First-principles data

At the DFT (PBEsol) level, the magnesium cadmium tin oxide MgCdSn2O4 (Pm) shows a V/N of 16.0 Å³/atom.
At the PBE+U level, Mg16Eu2Pt7 (Cmmm) shows a unit-cell parameter a of 12.24 angstrom, a lattice parameter b of 19.55 angstrom and a c-axis length of 4.448 angstrom.
According to DFT (PBEsol), LiMnNbO4 (P4322) (remark: not the ground state) has a largest atomic spin magnetic moment of 3.947 Bohr magnetons.
At the WC level, PdTeSe (P3m1) shows a calculated band gap E_g of 0.00 eV.
According to DFT-LDA, Ni (Fm-3m) has a total magnetic moment per atom of 0.59 μ_B/atom. In experiments on Ni (Fm-3m), the saturation moment per atom is 0.605 μB (absolute saturation).
According to optB88-vdW, the indium gallium aluminum phosphide In2GaAl3P6 (P-4m2) (-3% biaxial strain in the (110) plane, other dimensions held) has a m_e* of 0.34 m₀.
At the DFT (PBEsol) level, the tungsten chromium oxide WCr3O8 (Cmmm) (+0.8% biaxial strain in the (001) plane) shows a total magnetic moment per atom of 0.66 μ_B/atom.
At the DFT-LDA level, orthorhombic ZnSiN2 (Pna21) shows a hole conductivity effective mass (directional harmonic mean) of 1.165 m₀.
According to BLYP, ReO3-type WO3 has a v_t (polycrystal) of 4.216 km/s and a θ_D from the mean sound velocity of 575.4 K. In the lab, WO3 (phase not stated) shows a Debye temperature of 380 K (1 to 55 K, calorimetric, heat capacity).
According to LAK, TiReS2Se2 (P-6m2) (-1.5% biaxial strain in the (0001) plane) (remark: doubtful) has a total magnetic moment per atom of 0.17 μ_B/atom.
According to TPSS, CoPdPAs (Pmm2) (remark: doubtful: it includes the strain energy of another functional's geometry) has a ΔE_f of -0.24 eV atom⁻¹.
According to DFT (PBEsol), Ga6PNAs3Sb (Cm) (-0.5% biaxial strain in the (010) plane) has a DOS within ~0.4 eV of E_F of 0.087 states/eV per atom.
According to DFT (PBEsol), ordered GeS1.25Te0.75 (Cm) has a ΔE_f of -0.14 eV atom⁻¹.
At the DFT (PBEsol) level, AlB3As4 (P-43m) (-4.5% biaxial strain in the (001) plane) shows a mass per unit volume of 4.993 g/cm^3, a ⟨d_NN⟩ of 2.109 angstrom, a minimum first-shell distance around Al of 2.284 angstrom, a first-shell Al bond distance (max.) of 2.284 angstrom and a lattice strain Δd/d_0 of the (001) planes of 3.106 %.
According to DFT (PBE), the tantalum vanadium niobium oxide Ta2VNbO10 (Amm2) (at 15 GPa) (remark: doubtful) has a hole conductivity effective mass (directional harmonic mean) of 1.203 m₀.
According to DFT (PBEsol), Mg2CrSO8 (Amm2) has a calculated band gap E_g of 2.54 eV.
According to DFT (PBEsol), the hafnium zirconium titanium oxide HfZr2TiO8 (Cm) (+0.75% biaxial strain in the (010) plane) has a calculated minimum direct band gap of 3.053 eV.
According to DFT (PBE), the tantalum niobium vanadium oxide TaNb2VO10 (Amm2) (remark: doubtful) has a m_e* of 1.17 m₀.
At the PW91 level, Al4AsPSb2 (Fmm2) (remark: doubtful) shows a m_e* of 0.25 m₀.
At the GFN1-xTB (tight binding) level, ordered Ga1.5Al0.5O3 (Cm) (+2% uniaxial strain along [010]) shows a strain-induced change in total energy of 2.276 meV atom⁻¹ and a stress along the uniaxial loading direction (positive for tension) of 3.252 GPa.
At the PET-OMAD-S (machine-learned potential) level, ordered Ge0.25Si0.75O2 (C2/m) (-1% biaxial strain in the (100) plane) shows a V/N of 8.1 Å³/atom.
According to PBE0@PBE, ordered Hf0.5Zr0.5S2 (I4_1/a) has a calculated minimum direct band gap of 3.007 eV.
According to AM05+SOC, B2 MgTl (Pm-3m) (+0.75% biaxial strain in the (001) plane) has a DOS within ~0.2 eV of E_F of 0.378 states/eV per atom and a ⟨v_F⟩ of 12.14 10⁵ m/s.
At the DFT-LDA level, the yttrium scandium aluminum nitride YScAlN3 (P3m1) (remark: doubtful: the gap is so narrow that the bands may be inverted) shows a m_e* of 0.28 m₀.
According to DFT (PBE), the tin lead silicide SnPbSi6 (R3m) (-1.5% biaxial strain in the (0001) plane) has a lattice strain Δd/d_0 of the (0001) planes of 0.760 %.
According to DFT (PBE), Li3AuB4C4 (P2/m) has a ΔE_f of -0.23 eV atom⁻¹.
According to PET-OMAD-S (machine-learned potential), Ga2Al3N4As (R3m) has a bulk modulus of 142 GPa.
According to PET-OMAD-S (machine-learned potential), the tantalum niobium vanadium carbide TaNbVC2 (R3m) has a ΔE_f of -0.57 eV atom⁻¹.
At the DFT (PBEsol) level, the vanadium ruthenium nickel silicide VRu2NiSi4 (Pm) shows a mean V-site bond distance (CN = 11) of 2.643 angstrom.
According to DFT (PBE), NiPd (P-3m1) has a unit-cell parameter a of 2.680 angstrom, a c-axis length of 12.84 angstrom, a mass per unit volume of 10.29 g/cm^3, a ⟨d_NN⟩ of 2.555 angstrom, a minimum first-shell distance around Pd of 2.631 angstrom and a first-shell Pd bond distance (max.) of 2.837 angstrom.
At the SevenNet-l3i5+D3(BJ) (machine-learned potential) level, PCl3 (P63) (remark: without LO-TO splitting) shows a top zone-centre optical mode of 494 1/cm.
According to DFT (PBE), InGa3As2Sb2 (Amm2) has a lowest optical phonon frequency at Γ (imaginary shown as negative) of 35.40 1/cm.